First-principles data

Compound & Symmetry & Case & Functional & Quadrupole coupling eQVzz/h of ⁴³Ca [MHz] & Net spin on the atom (in its Voronoi cell) [electrons] \\
\hline
beta-gallium(III) oxide & C2/m & vacancy–Ca defect pair (V(O)–Ca(Ga)), charge +3, spin 1, on the Ga site with 4 O at a mean 1.84 Å and the O site with 3 Ga at a mean 1.91 Å, about C1 symmetry, nucleus: Ca with 5 O at 2.09 to 2.50 Å, part of the defect, 2.37 Å from the atom with the most spin & DD-PBE0 on HSE06 geometries & 2.41 & -0.007 \\